First-principles data

HfPd14Al (P4/mmm); r²SCAN; quadrupole coupling size (Al) 1.67 MHz; highest NQR line (Al) 0.500 MHz
YHfNi10 (Pmmm); r²SCAN; net spin moment (with spin-orbit coupling) 3.40 μB per formula unit
RuMgRbBr₆ (#149); HSE; sizes of the largest moments within atomic spheres (Ru) 0.81 μB
MnB₂O₄ (#15); r2SCAN+U; hole mass (along b) 2.3 m_e; hole mass (at 2° from [10−1]) 4.6 m_e; hole mass (at 23° from the normal to the ab plane) 8.2 m_e